First-principles data

Calculations on HfZr5N8 (space group Cm) with r²SCAN yield a D$_{calc}$ of 7.27 g/cm^3, an energy relative to the most stable decomposition products of 27 meV per atom and a cohesive energy E$_c$ of 7.02 eV/atom.

Calculations on cubic CuIr$_4$Ti$_4$Li$_3$Si$_4$ (space group No. 215) (temperature: 300) with Boltzmann equation in PET-OMat, on a structure that the potential relaxed and DFT didn't yield a MLIP-BTE ratio of four-phonon to total scattering for heat-conducting modes at T = 300 K of 13.0 %, a cutoff MFP giving half of the total lattice thermal conductivity at 300 K by the BTE with a machine-learned force field of 37.9 nm, an aa component of the lattice thermal conductivity tensor at 300 K (phonon Boltzmann equation, ML interatomic potential) of 5.79 W/mK, a lattice thermal conductivity along the b axis at 300 K from the Boltzmann transport equation with a machine-learning potential of 5.79 W/mK and a MLIP-based BTE lattice thermal conductivity along c at 300 K of 5.79 W/mK.

With r2SCAN, from the optical spectrum, we obtain for Ti2O2N (space group Pmmn) a Drude plasma energy ħω_p of 3.22 eV.

Calculations on orthorhombic TcPaGe (space group No. 62) with GGA-PBEsol yield an atomic volume of 18.3 Å³/atom.

Calculations on InO(NO3) (space group P-1) with r2SCAN+rVV10 yield a net spin moment of 0.00 μB/atom.

With r²SCAN, we obtain for tetragonal CdTlO$_2$ (space group No. 123) a computed band-gap energy of 0.00 eV.

With HSE, we obtain for Ca4Cu3NiV4O16(OH)4 (space group P-1) a computed minimum direct band gap of 3.46 eV.

Calculations on monoclinic V$_3$Mn$_2$Pb$_2$NaO$_{12}$ (space group No. 15) with r2SCAN+U yield an enthalpy of formation of -2.18 eV/atom.

With r2SCAN+rVV10, we obtain for triclinic CuAg$_4$I$_5$ (space group No. 2) a D$_{calc}$ of 6.06 g/cm^3, an energy relative to the most stable decomposition products of 15 meV per atom and a cohesive energy E$_c$ of 2.65 eV/atom. In the lab, CuAg4I5 (miersite, F-43m) shows a density of 5.64 g/cm³.

Calculations on Cr2Ti2O7 (space group P-1) with r2SCAN+U yield an atomic volume of 10.2 Å³/atom.

With HSE06, on the structure from r2SCAN+rVV10, of the electrons alone, at long wavelengths, we obtain for SrGe5(P2Se6)3 (space group Pc) a HSE06 birefringence of 0.213 and a HSE06 refractive index of 2.743.

Calculations on PbTiWO6 (space group P21/c) with HSE yield a computed minimum direct band gap of 3.56 eV.

With r²SCAN, we obtain for tetragonal BeSiP$_2$ (space group No. 115) (temperature: 300) a r2SCAN-BTE phonon thermal conductivity at 300 K, maximised over all directions of 159.61 W/mK, a mean κ$_{lat}$ at 300 K with no phonon–isotope scattering (r2SCAN phonon BTE) of 148.72 W/mK, a fractional four-phonon contribution to the inverse lifetime of heat-carrying phonons at 300 K from Boltzmann transport theory at the r2SCAN level of 5.7 %, a r2SCAN BTE mean free path Λ$_{50}$ at 50% thermal conductivity accumulation at 300 K of 280.7 nm, a κ$_{lat}$ along the a axis at 300 K from the phonon Boltzmann equation in r2SCAN of 159.61 W/mK and a κ$_L$ along b at 300 K (r2SCAN, phonon BTE) of 159.61 W/mK.

Calculations on tetragonal ordered Hf$_{0.5}$Zr$_{0.5}$O$_2$ (space group No. 115) with DD-r2SCANH with spin-orbit coupling yield a DD-r2SCANH minimum direct gap minus fundamental gap of 0.08 eV.

With r2SCAN+rVV10, we obtain for the (01-12) surface of BiTiSe2 (space group R-3m) a surface energy γ of 0.52 J/m².

With r²SCAN, we obtain for CeHf3Zr4O16 (space group I-4m2) a net spin moment of 0.00 μB/atom.